Calculated properties

| Crystal | Symmetry | System | Method | Remark | Result |
|---|---|---|---|---|---|
| alpha-Al2O3 | R-3c | F on O's site next to Zr on Al's site, charge +1, spin 1/2, about C1 symmetry, nucleus: O with 4 Al at 1.89 to 2.02 Å, 3.04 Å from the atom with the most spin | r2SCAN on HSE06 geometries | - | ¹⁷O nuclear quadrupole coupling e²Qq/h 2.42 MHz; spin density integrated over the atom's Voronoi cell 0.013 electrons |
| monoclinic HfO2 | P21/c | Os on Hf's site, charge -3, spin 1/2, about C1 symmetry, nucleus: O with 1 Os at 2.01 Å and 3 Hf at 2.07 to 2.22 Å, 2.01 Å from the atom with the most spin | HSE06 | this charge is never the stable one; the sign means little, as η is near 1 | ¹⁷O nuclear quadrupole coupling e²Qq/h 1.77 MHz; quadrupolar asymmetry parameter ηQ 0.95 |